Calculated properties

crystal & space group & case & method & remark & forward hop barrier [eV] \\
\hline
niobium metal & Im$\bar{3}$m & In solute–vacancy exchange jump into a neighboring Nb site, 2.86 Å jump with fractional vector 0.5, 0.5, 0.5 & r2SCAN meta-GGA & not checked against measurements & 0.85 \\
Ru & P63/mmc & jump of one solute Cr atom into a neighboring Ru vacancy, 2.64 Å jump with fractional vector 0.33, 0.67, 0.5 & RPBE & not checked against measurements & 1.32 \\
tantalum metal & Im$\bar{3}$m & Mo solute–vacancy exchange jump into a neighboring Ta site, 2.86 Å jump with fractional vector 0.5, 0.5, 0.5 & RPBE & not checked against measurements & 0.83 \\
palladium monosilicide & Pnma & jump of one matrix silicon atom into an adjacent vacant silicon site, 3.54 Å jump with fractional vector -0.5, 0, 0.36 & DFT (PBEsol) & not checked against measurements & 1.63 \\
Rh & Fm-3m & jump of one solute Ni atom into a neighboring Rh vacancy, 2.69 Å jump with fractional vector 0, 0.5, 0.5 & DFT (PBEsol) & not checked against measurements; not relaxed in its magnetic state & 1.26 \\
Mo & Im-3m & jump of one solute Pd atom into a neighboring Mo vacancy, 2.73 Å jump with fractional vector 0.5, 0.5, 0.5 & RPBE & not checked against measurements & 0.67 \\
copper & Fm$\bar{3}$m & Zr solute–vacancy exchange jump into a neighboring Cu site, 2.53 Å jump with fractional vector 0, 0.5, 0.5 & RPBE & not checked against measurements; may depend on the cell's size & 0.13 \\
rhodium monosilicide & Pnma & jump of one matrix rhodium atom into an adjacent vacant rhodium site, 2.84 Å jump with fractional vector -0.5, 0, -0.1 & RPBE & not checked against measurements & 2.35 \\